We ran r2SCAN + one-dimensional multiphonon theory with HSE06 coupling on the point defect Va_As in AlAs (net spin 1 μB at charge +2 and 0 μB at charge +1) (remark: one charge is never the lowest (negative U); other routes probably dominate; such values missed their lab check badly, and real capture can be far faster) and found that its σp (direct multiphonon, 300 K, q = +1) is 1.9e-23 cm². We ran transition-state theory on PBEsol on Fe/V(110), single adatom at a close-packed step (remark: the same calculation in r2SCAN+rVV10 missed its lab check on barriers; the adatom is metastable, as it's lower once it enters or rearranges the surface; functionals disagree on its spin) and found that its terrace hopping rate per path at 25 °C is 2.6e+07 s⁻¹, its terrace hopping rate per path at 100 °C is 2.7e+08 s⁻¹, its terrace hopping rate per path at 250 °C is 4.1e+09 s⁻¹ and its terrace hopping rate per path at 400 °C is 1.8e+10 s⁻¹. We ran r2SCAN+rVV10 on a single W adatom at a B step (with a triangular microfacet) of Cu(111) (remark: this method missed its lab check on barriers; the adatom is metastable, as it's lower once it enters or rearranges the surface; functionals disagree on its spin) and found that its terrace migration energy for hopping, upper terrace is 0.010 eV, its diffusion barrier for hopping along the lower step edge is 0.276 eV, its E_hop for descent over the step (from the upper edge) is 0.723 eV, its ES barrier for descent by hopping, E_saddle(step) − E_saddle(terrace) is 0.695 eV, its push-out barrier for step descent, from the upper edge is 0.012 eV and its excess energy of the exchange-descent transition state over the terrace-diffusion transition state is -0.017 eV. When an O atom (bonded to 2 Ga and 1 Zn; 2.72 Å from the defect) at an O vacancy holding one H (charge +1; as H on metal; the missing O was bonded to 2 Ga and 1 Zn; nearest metals Ga at 1.7 Å, Zn at 3.0 Å, Ga at 3.0 Å, Ga at 3.2 Å and Ga at 3.5 Å) in amorphous Ga-Zn-O with Ga:Zn = 2:1 is calculated with r²SCAN (remark: such values missed their lab check; a learned potential made the glass; includes a lasting rearrangement of the glass), the ¹⁷O quadrupole coupling constant (C_Q) is 4.51 MHz and the quadrupolar asymmetry parameter ηQ is 0.25. We ran HSE06 on r2SCAN geometries on interstitial Hf at the Lomer edge dislocation in Si (space group Fd-3m) (Burgers vector 1/2⟨110⟩, line along ⟨110⟩, glide plane (001), core structure: 5/7 ring, one defect per 15.4 Å of line) (remark: the same calculation in r2SCAN missed its lab check; may be much too strong, as the cell's other dislocations add to the shear; the crystal between the cell's cores is strongly sheared) and found that its dislocation binding energy with the Fermi level at the middle of the band gap, positive if attractive, defect charge +1 in the bulk and 0 at the dislocation core is 1.64 eV, its defect–dislocation binding energy for q = +1, positive for attraction is 1.40 eV and its defect–dislocation binding energy for q = 0, positive for attraction is 2.02 eV. When the reaction Ga(NMe3)* + NMe3(g) → Ga(NMe3)2* at a top Ga atom (originally bonded to 5 F) on GaF3(01-12) at its fivefold site (2.01 nm² cell) is calculated with ωB97M-V//r2SCAN+rVV10 (remark: not checked against measurements; a state may be metastable), the energy of reaction for ligand uptake is 0.72 eV. When the aqueous cleavage of the Si-Si bond of SiF3-SiH2SiH3 (a cluster model of silicon) by OH⁻ (3 further explicit waters, etchant at 1 mol/L, associative path) is calculated with ωB97M-V/C-PCM//B3LYP-D4 (remark: this method missed its lab check), the ΔG(separated reactants → reactant complex) at 25 °C is 38.0 kJ/mol, the Gibbs free energy of the first intermediate (adduct) relative to the separated reactants at 25 °C is 12.7 kJ/mol, the ΔG(separated reactants → adduct Int2) at 25 °C is -77.9 kJ/mol, the relative free energy of TS3 with respect to the isolated reactants (Si-Si bond scission, at 25 °C) is -18.2 kJ/mol, the Gibbs free energy change ΔG from the free reactants to the 3rd intermediate (bond broken, central atom bearing a new group) at 25 °C is -32.1 kJ/mol and the ΔG_TS4 relative to the sum of the isolated reactants (transfer of 2 H, T = 25 °C) is -29.8 kJ/mol. We ran PBEsol with spin-orbit coupling on an AgAlP2Se6 monolayer with the CuInP2S6 prototype structure (relaxed from a polar start, dipole pointing up) (remark: not checked against measurements; it has no polar well) and found that its E_VBM(Γ) − E_vac (top side) is -5.353 eV and its Γ-valley conduction band edge Ec relative to the vacuum level on the upper side is -3.929 eV. We ran r²SCAN on Cl interstitial defect in a low-density amorphous InGaZnO4 network (5.24 g cm⁻³) (charge -1, as a chloride ion, with Cl bonded to Zn at 2.39 Å, In at 2.79 Å) (remark: a learned potential made the glass) and found that its highest harmonic wavenumber of the defect with the host atoms frozen is 223 1/cm and its q_Bader of that Cl is -0.69 e. When the reaction N2H4* → 2 NH2* on Ru(10-15) precovered with 0.6 cymene per nm² (1.69 nm² cell, cymene: p-cymene) is calculated with harmonic transition-state theory on optB88-vdW//rev-vdW-DF2 (remark: the same calculation in rev-vdW-DF2 missed its lab check on clean surfaces' barriers; the search may have missed a lower arrangement of the layer; any barrier to entering the layer is left out), the log10 of the reactive sticking coefficient at 300 °C, neglecting site blocking by the layer is 0.0. When Si occupying one C site near the interface between (1-100)-oriented 4H-SiC and its SiO2 overlayer (0.2 Å into the amorphous SiO2 from interface 2, at a site bonded to 1 O + 3 Si) is calculated with r²SCAN (remark: one site in one model; the same calculation in HSE06 missed its lab check), the effective electron correlation energy, U_eff, of the defect in charge state -1 is 0.42 eV. When the Si–Si bond-breaking reaction in H2O solution between the F⁻ anion and an edge SiF2-Si unit of the H-saturated Si10 cage representing a silicon (100) facet (3 further explicit waters, etchant at 1 mol/L, associative path) is calculated with ωB97M-V/C-PCM//B3LYP-D4 (remark: this method missed its lab check; the change with temperature is unreliable), the lg(k/s⁻¹) per bond from Eyring theory at 80 °C and c(etchant) = 1 mol/L is 6.1. We ran GGA-PBEsol on the band of the Si-O stretch of O bonded to Hf and Si (mixed with the O-C stretch of CH2 bonded to C and O; one mode per cell) at the reacting site after the step O-H* + Hf(OEt)4 → O-Hf(OEt)3* + EtOH on hydroxylated α-cristobalite SiO2(101) (single silanols, 4.9 OH/nm²) (1.6 nm² cell) (remark: not checked against measurements; the product may have lower forms; rough, from few k-points) and found that its infrared intensity per cell, sum of the two in-plane polarizations is 190 km/mol. We ran r²SCAN on a free-standing (111) slab, 0.76 nm thick, of cubic OsSi (space group Pm-3m) (9 atomic layers, both faces Si-terminated, 300 K, current along [1-21]) (remark: not checked against measurements) and found that its width-normalized ballistic conductance at ΔEF = -0.2 eV is 7.32 G₀/nm, its width-normalized ballistic conductance at ΔEF = -0.1 eV is 6.29 G₀/nm, its width-normalized ballistic conductance at ΔEF = +0.1 eV is 6.12 G₀/nm and its width-normalized ballistic conductance at ΔEF = +0.2 eV is 4.50 G₀/nm. We ran r2SCAN ΔSCF on Y on Zr's site next to a vacancy of O in monoclinic ZrO2 (space group P21/c) (charge +1, on the O site with 3 Zr at 2.05 to 2.16 Å, atom: Zr with 6 O at 2.04 to 2.16 Å, 2.3 Å from the defect) (remark: such values missed their lab check, which had only other elements) and found that its binding-energy shift of the Zr 3d photoemission peak from its position in the defect-free material is 0.34 eV, its initial-state contribution to the Zr 3d core-level shift relative to the perfect crystal is 0.32 eV and its screening contribution to the Zr 3d binding-energy shift with respect to the pristine crystal is 0.02 eV. When a free-standing (110) slab, 0.7 nm thick, of cubic Nb (space group Im-3m) (3 atomic layers, with 6.4 H atoms/nm² adsorbed in an ordered layer on the top face, 300 K, current along [001]) is calculated with RPBE on rescaled r2SCAN geometries (remark: not checked against measurements), the width-normalized ballistic conductance at ΔEF = -0.2 eV is 12.9 G₀/nm, the width-normalized ballistic conductance at ΔEF = -0.1 eV is 13.3 G₀/nm, the width-normalized ballistic conductance at ΔEF = +0.1 eV is 11.9 G₀/nm and the width-normalized ballistic conductance at ΔEF = +0.2 eV is 11.6 G₀/nm. We ran HSE06 ΔSCF on r2SCAN+rVV10 geometries on an N atom (in C4H13N2OTi; bonded to 2 C and Ti, and to Ta of the surface) of the adsorbed product of the step O-Ti(NMe2)3* + H2O → O-Ti(NMe2)2(OH)* + HNMe2 (earlier: Ti(NMe2)4 binds at O-H and loses NMe2 as HNMe2) on amorphous Ta2O5 surface at a coverage of 4.7 OH per nm² (coverage 0.79 per nm²) (remark: its lab check passed, but had no case like this; one small patch, and a learned potential made the glass; the surface is metastable, as it has a lower form; the product may have lower forms) and found that its EB(N 1s) (adsorbate-free surface E_vac = 0, calibrated to one experimental line) is 402.73 eV. We ran LDA on RP-phase Sr5Ti4O13 with 1 Ba_Sr per 2 f.u. (stress-free, space group C2, the ideal Ruddlesden-Popper cell's axes a ≤ b, single domain at 0 K and fixed strain) (remark: the same calculation in r2SCAN+rVV10 missed its lab check; functionals disagree on whether it's polar) and found that its ΔD/(ε0 ΔE) along a between E = ±1 MV/cm is 161, its dielectric polarisation induced along a by a 1 MV cm⁻¹ field is 14.13 μC cm⁻² and its energy stored per unit volume at 1 MV/cm in the a direction is 5.23 J/cm³. We ran CCSD(T)//ωB97X-D3(BJ) on the gas-phase dissociative ionization e⁻ + ScCl2(NEt2) → ScCl2⁺ + NEt2 + 2 e⁻ (remark: not checked against measurements) and found that its thermochemical reaction threshold ΔE(0 K) is 11.31 eV. We ran r2SCAN on HSE06 geometries on Ge on Y's site next to N on O's site in cubic Y2O3 (space group Ia-3) (charge +1, spin 1/2, on the Y site with 6 O at a mean 2.28 Å, about C1 symmetry, nucleus: Y with 5 O at 2.18 to 2.34 Å and 1 N at 2.61 Å, 2.61 Å from the atom with the most spin) (remark: the isotropic part lacks core polarization) and found that its isotropic part of the ⁸⁹Y hyperfine tensor is -2.47 MHz and its A_dip(⁸⁹Y) (A∥ = A_iso + 2A_dip) is -2.68 MHz. We ran HSE06 on r2SCAN+rVV10 geometries on a slab model of the tetragonal Hf0.5Zr0.5O2 (001) surface (P42/nmc, free-standing, 6 cation layers) (indexed on a 3.6 × 3.6 × 5.2 Å cell, Hf and Zr in alternate planes, at +1.5% biaxial strain, bare) (remark: not checked against measurements; it may have no barrier to the lower form; only metastable) and found that its γ_surf (mean of both faces, relative to the equally strained crystal) is 1.18 J/m^2, its energy difference ΔE relative to the undeformed monoclinic (P21/c) bulk crystal is 479.9 meV per cation and its magnitude of the vacuum-level offset between the two faces is 0.00 eV. We ran a mean-field microkinetic model on optB88-vdW//rev-vdW-DF2 (worse than guessing on published processes) on thermal MoSi2 ALD on the Si termination of hexagonal MoSi2(10-11) with MoBr4 in the first half-cycle and Si2H6 in the second (doses: 10 Pa for 2 s then 100 Pa for 10 s, with 5 s purges) (remark: this model missed its lab check; growth from the precursor alone may be false; some by-products' volatility is assumed; saturation is unsure, as dense layers rebuild the surface; self-limited growth; the amount may depend on the film's assumed reach) and found that its net areal density of Mo atoms added per cycle at 200 °C is 6.3 atoms/nm², its net areal density of Si atoms added per cycle at 200 °C is 13 atoms/nm², its net areal density of Mo atoms added per cycle at 300 °C is 14 atoms/nm², its net areal density of Si atoms added per cycle at 300 °C is 29 atoms/nm², its net areal density of Mo atoms added per cycle at 400 °C is 16 atoms/nm² and its net areal density of Si atoms added per cycle at 400 °C is 33 atoms/nm². We ran harmonic transition-state theory on RPBE//rev-vdW-DF2 on cleavage of Si2H6* to 2 SiH3* on Si-terminated tetragonal WSi2(112) at 18.5 nm⁻² W precoverage (1.24 nm² cell) (remark: an adsorbed state may be short-lived; the layer is metastable; only an estimate, as no saddle converged; may be too fast, as any rise to the separated fragments isn't counted; a reactant or product has no intact minimum) and found that its log10 of the site-normalized backward rate constant in s⁻¹ at unit coverages, 300 °C is -2.0. We ran r2SCAN on HSE06 geometries on S on Ge's site next to a vacancy of Ge in diamond-cubic Ge (space group Fd-3m) (at the measured lattice, charge -1, spin 1/2, about Cs symmetry, nucleus: Ge with 3 Ge at 2.48 to 2.53 Å, with the most spin, mean of 2 alike) (remark: probably depends on the cell's size; sensitive to the k-mesh; the isotropic part lacks core polarization) and found that its a_iso(⁷³Ge) is -168 MHz and its anisotropic ⁷³Ge hyperfine coupling constant b (A∥ = a + 2b) is -6.22 MHz.